First-principles data

bare Ir(111), surface Ir atom (bonded to 9 Ir, and to S of the adsorbate; 0.1 Å above the adsorbate-free surface's top heavy atom) beside intact adsorbed H2S, coverage 0.98 per nm² by PBEsol ΔSCF on r2SCAN+rVV10 geometries (remark: at best metastable, as a reacted form is lower) → Ir 4f7/2 BE (vs. EF, one-point calibration to experiment) 60.67 eV, Ir 4f7/2 core-level shift with respect to the substrate line -0.14 eV